Compound	Symmetry	Functional	G-modulus [GPa]	Young's modulus of elasticity [GPa]
Al8O7Cl8	P-1	r²SCAN+rVV10	34	84
Hf3C2	Fddd	r2SCAN	126	306